With HSE06, we obtain for $\mathrm{Mn_{i}}$ in diamond (carbon) (q = +1) (remark: from a small supercell, whose images affect the defect strongly) a distance from Mn to C (the nearest C) of 1.74 Å, a stretching force constant between Mn and C (the nearest C) of 20.7 eV/Å², a distance from Mn to C (the 2nd to 4th nearest C) of 1.74 Å, a stretching force constant between Mn and C (the 2nd to 4th nearest C) of 25.5 eV/Å², a distance from Mn to C (the 5th to 7th nearest C) of 1.89 Å and a stretching force constant between Mn and C (the 5th to 7th nearest C) of 16.9 eV/Å².